HSE06 run on V_O + 2H defect complex in low-density amorphous InGaZnO₄ (5.53 g cm⁻³), site-averaged, E_F at the CBM, relative to ½O₂ and ½H₂ (remark: a learned potential made the glass; not checked against measurements) finished: formation energy (charge +2) = 2.71 eV, formation energy (charge 0) = 3.43 eV